Compound & Symmetry & Method & Absorption of a small sphere in water (400 to 700 nm) [μm²/μm³] & Absorption of a small sphere in water (700 to 1350 nm) [μm²/μm³] \\
\hline
Sn$_4$Pt$_3$IrCa$_2$ & No. 115 & r2SCAN meta-GGA & 26 & 5.1 \\